dangling bond of Si3≡Si• type near the Si(001)/HfO2 interface, 0.6 Å into the Si from interface 1, the upper (001) face of Si against HfO2, total charge -1, reaction: Si-H → H in one of that atom's back bonds | HISS (remark: one path at one site in one model; a carrier stays in the bands, so the reacting atoms have another charge; the same calculation in HSE06 missed its lab check) | forward barrier: 1.65 eV | reverse barrier: 0.15 eV | reaction energy (final less initial state): 1.50 eV